{"formula": "orthorhombic Mg₂OSe", "sg": "Pmmn", "xc": "r²SCAN", "ρ_calc [g/cm³]": 3.95, "energy relative to competing phases [meV per atom]": 71, "cohesive energy Ec [eV atom⁻¹]": 4.35}
{"formula": "monoclinic V₂Zn₃O₈", "sg": "P2₁/c", "xc": "r²SCAN+U", "ρ_calc [g/cm³]": 4.08, "energy relative to competing phases [meV per atom]": 19, "experimental value": "V2Zn3O8 (Cmce): density = 5000 kg/m³"}
{"formula": "tetragonal IrBH", "sg": "P4/nmm", "xc": "r²SCAN", "ρ_calc [g/cm³]": 9.12, "energy relative to competing phases [meV per atom]": 278, "cohesive energy Ec [eV atom⁻¹]": 5.11, "density of states at the Fermi energy [per eV per atom]": 0.41}
{"formula": "cubic Co₂LiO₄", "sg": "Fd3̄m", "xc": "r²SCAN", "ρ_calc [g/cm³]": 5.04, "energy relative to competing phases [meV per atom]": -26, "cohesive energy Ec [eV atom⁻¹]": 4.72, "density of states at the Fermi energy [per eV per atom]": 0.60}